Computed values

r2SCAN gives an O atom (bonded to 1 In, 1 Ga and 2 Zn; 3.79 Å from the defect) at an O vacancy holding two H (charge +2; as one H on metal and a hydroxyl; the missing O was bonded to 2 In, 1 Ga and 1 Zn; nearest metals Zn at 2.0 Å, Ga at 2.1 Å, In at 2.6 Å, In at 2.7 Å and Ga at 3.3 Å) in InGaZnO4 (amorphous, low density, 4.75 g/cm³) (remark: not checked against measurements; a learned potential made the glass; without the cell's charged background, about 0.2 eV higher per unit of positive charge; with the core hole its sign may differ) an initial-state O 1s binding-energy shift (relative to its element's mean in the defect-free film) of 0.10 eV and an initial-state O 1s binding-energy shift (relative to the same atom without the defect) of 0.07 eV.

r2SCAN gives an O atom (bonded to 3 Ga; 3.23 Å from the defect) at interstitial H (charge +1; as a hydroxyl; nearest metals Ga at 2.5 Å, Ga at 2.7 Å, Ga at 2.8 Å, Ga at 2.8 Å and Ga at 2.8 Å) in amorphous Ga2O3 (a-Ga2O3) (remark: not checked against measurements; a learned potential made the glass; without the cell's charged background, about 0.2 eV higher per unit of positive charge; with the core hole its sign may differ) an initial-state O 1s binding-energy shift (relative to its element's mean in the defect-free film) of 0.30 eV and an initial-state O 1s binding-energy shift (relative to the same atom without the defect) of 0.28 eV.